{"formula": "low-cristobalite SiO₂(101) (NH₂ coverage: 4.9 nm⁻²)", "case": "band of the N-H stretch of weakly hydrogen-bonded NH2 bonded to Hf and Si (one mode per cell) at the reacting site after the step N-H* + HfCl4 → N-HfCl3* + HCl, slab model with a cell area of 1.6 nm²", "xc": "HSE06-D3(BJ)", "remark": "not checked against measurements; one of several forms of this termination; the product may have lower forms", "out-of-plane IR intensity per cell [km/mol]": 0.0}
{"formula": "Si(001)-2×1 with all other surface sites capped by H", "case": "band of the twist of SiH2 bonded to two Si (one mode per cell) at the reacting site before the step Cl* + H* → HCl(g) (with both atoms from the first of two neighbouring top atoms that aren't dimerised (SiH-Cl and SiH-H); each site atom also has an outer H), slab model with a cell area of 2.4 nm²", "xc": "r2SCAN+rVV10", "remark": "not checked against measurements", "out-of-plane IR intensity per cell [km/mol]": 0.0}